{"compound": "WPt9In2", "space_group": "No. 123", "system": "V_{Pt}⁰ center (site 2 of 4), vs. pure elements, 24 atoms/cell", "method": "DFT (LDA)", "remark": "doubtful: it includes the strain energy of another functional's geometry", "ΔE_f [eV]": 1.35}
{"compound": "YCuSe2", "space_group": "No. 156", "system": "(11-20) surface plane, 8.1 Å slab", "method": "N12-SX", "VBM depth below vacuum [eV]": 5.15}
{"compound": "D019 MoIr3", "system": "(0001) surface plane, 6.6 Å slab", "method": "DFT-HSE06", "remark": "doubtful: it includes the strain energy of another functional's geometry", "γ_surf [J/m^2]": 2.87}
{"compound": "In2Al6P5As3", "space_group": "No. 156", "system": "As_{Al}⁰ center (site 4 of 6), 64 atoms per supercell", "method": "DFT-HSE06", "computed widest DOS gap near the Fermi level E_F [eV]": 0.505, "computed HOMO-LUMO gap [eV]": 0.505}
{"compound": "LiTlCl4", "space_group": "No. 12", "system": "freestanding sheet, thickness of 2 layers", "method": "HSE06+D3", "cleaving energy [J/m^2]": 0.15}
{"compound": "Hf2VC3", "space_group": "No. 139", "method": "SCAN+rVV10", "density of states N(E) averaged over approximately E_F ± 0.2 eV [states/eV per atom]": 0.351}
{"compound": "Co3PdNi6", "space_group": "No. 11", "system": "(010) surface plane, 7.0 Å slab", "method": "N12", "density of states N(E) averaged over approximately E_F ± 0.2 eV [states/eV per atom]": 1.434, "DOS spin polarization near E_F [%]": -76.36, "maximum spin magnetic moment on a single atom [μB]": 1.800}
{"compound": "CdCl2", "system": "neutral Cl vacancy in a sheet, 36-atom cell", "method": "DFT-PBEsol", "remark": "doubtful", "VBM depth below vacuum [eV]": 5.29}